First-principles data

Compound; Space group; Functional; Formation energy [eV/atom]
LaAl; Cmcm; GGA-PBEsol; -0.4